First-principles data

K2Hf(BO3)2 in No. 166
functional: r2SCAN
conduction-band density-of-states effective mass: 0.90 m_0
effective conduction band density of states (300 K): 2.1e+19 cm⁻³
energy distance from the lowest conduction band to the next: 0.72 eV
hole effective mass m_h*: 1.8 m_0
valence-band density-of-states effective mass: 2.9 m_0
effective density of states at the valence band edge at 300 K: 1.2e+20 cm⁻³

Ti8Sb in I4/mmm
functional: r2SCAN
elastic tensor component C11: 192 GPa
elastic tensor component C12: 50.9 GPa
elastic tensor component C13: 107 GPa
elastic tensor component C33: 140 GPa
elastic tensor component C44: 101 GPa
elastic tensor component C66: 15.7 GPa

NaAlBr4 in No. 62
functional: r2SCAN+rVV10
conduction-band density-of-states effective mass: 0.37 m_0
effective conduction band density of states (300 K): 5.5e+18 cm⁻³
energy distance from the lowest conduction band to the next: 0.67 eV
hole effective mass m_h*: 3.5 m_0
valence-band density-of-states effective mass: 4.1 m_0
effective density of states at the valence band edge at 300 K: 2.1e+20 cm⁻³

TmAg2In in Fm-3m
functional: r2SCAN
average Tm Bader charge: 1.59 e
average Ag Bader charge: -0.76 e
average In Bader charge: -0.07 e

CaAg2In in No. 194
functional: r2SCAN
unscreened free-carrier plasma energy ħω_p: 5.64 eV
minimum principal-axis bare plasma energy ħω_p,min: 4.83 eV
lowest plasmon energy ħω_pl: 10.50 eV
−ε′/ε″ (633 nm): 1.5
opaque-surface solar absorptance α_sol: 28 %
T_vis of a 10 nm film: 51 %

K2Zn2Be2Si3O11 in No. 74
functional: r2SCAN
O 2p orbital occupancy per atom: 5.2
centre of gravity of the occupied O 2p states with respect to the top of the valence band: -2.70 eV

CaPt2Sb2 in No. 11
functional: HSE06
computed VBM–CBM gap: 0.00 eV

CrAsTe in No. 29
functional: r2SCAN
mean atomic volume: 21.8 Å^3/atom

MgTiPdIn in No. 99
functional: r2SCAN
intraband plasma frequency: 4.38 eV
RMS Fermi velocity: 4.82 ×10⁵ m/s
product of resistivity and mean free path: 13.6 ×10⁻¹⁶ Ω m²
minimum plasma frequency: 3.97 eV
ħω_p (max): 4.58 eV
ρλ product along the best axis: 12.1 ×10⁻¹⁶ Ω m²

RbLiInF5 in No. 15
functional: r2SCAN shifted to the HSE06 gap
direct-transition absorption onset at α = 1 × 10⁴ cm⁻¹: 7.59 eV
computed energy difference ΔE (absorption onset minus band gap): 0.21 eV
direct-transition absorption onset at α = 10 × 10⁴ cm⁻¹: 8.15 eV
direct optical absorption coefficient α at λ = 589 nm: 0.00 per μm
ideal solar cell efficiency η (thickness L = 0.5 μm, direct absorption): 0.0 %

PdBiSb in Pmn21
functional: r2SCAN+rVV10
DOS(E_F) (with SOC): 0.45 per eV per atom

Ra2ReF8 in No. 12
functional: HSE06
computed smallest direct gap: 5.11 eV